First-principles data

At the DFT (r2SCAN) level, an O atom (bonded to 2 In and 1 Ga; to 2 In, 1 Ga and 1 Zn without the defect; 2.42 Å from the defect) at an O vacancy holding one H (charge -1; as H on metal; the missing O was bonded to 3 In; nearest metals In at 1.6 Å, In at 2.1 Å, In at 2.2 Å, Ga at 2.9 Å and Ga at 3.5 Å) in a-InGaZnO₄ obtained at a quenching rate of 3 K ps⁻¹ (remark: such values missed their lab check; a learned potential made the glass; metals trap two of the electrons, and in HSE06 such forms are almost never as stable as charge +1) shows a ¹⁷O quadrupole coupling C_Q (eQV_zz/h) of 3.69 MHz and an electric-field-gradient (EFG) asymmetry η of 0.26.